compound	system	method	remark	result
NiAl(110) on Ta2B(101) (CuAl2 structure)	-	r2SCAN+rVV10	-	reversible work per unit area to separate the interface into two free surfaces 3.99 J m⁻²; work of adhesion (limited to the metal's work of cohesion) 3.99 J m⁻²; contact angle θ 6 degrees; separation between the metal and substrate slabs 1.81 Å
hexagonal La(0001) on top of trigonal MgBr2(0001)	-	r2SCAN+rVV10	-	shortest nearest-neighbor distance across the interface 3.52 Å; interface dipole Δ 0.93 eV
Fd-3m PrPt2(111) on Fm-3m SrF2(111)	-	r2SCAN+rVV10 with HSE06 band edges	this method failed a lab check: a barrier's change between two metals on one substrate; 4f levels left out	Schottky barrier to the conduction band 2.50 eV; Schottky barrier to the valence band 6.57 eV
cubic RuAl(110) on top of trigonal Hf2N2S(01-11)	-	r2SCAN+rVV10	this method failed a lab check: work of separation	work per unit area to separate the interface into two free surfaces 2.25 J m⁻²
ScNi2/AlGaN2(0001) metal-semiconductor junction	-	r2SCAN with HSE06 band edges	this method failed its lab check	Schottky barrier to the conduction band 0.59 eV; Schottky barrier to the valence band 3.59 eV
crystalline MoTi electrode on amorphous Al2O3	-	r2SCAN with HSE06 band edges	a learned potential made the glass; doubtful	Schottky barrier to the valence band 4.123 eV
Ir_Ni substitutional defect at the interface between NiSi(010) and Si(001)	1.69·10¹⁴ at./cm²	r²SCAN	an idealized interface; this method failed its lab check	interface segregation energy with respect to a bulk-like site in NiSi -0.45 eV; change in n-type Schottky barrier height (doped − undoped) 0.05 eV
cubic ZnGa2O4(110) on top of cubic GaSb(110)	-	r2SCAN+rVV10	-	work per unit area to separate the interface into two free surfaces 1.08 J m⁻²; shortest nearest-neighbor distance across the interface 1.93 Å; interface dipole Δ 0.24 eV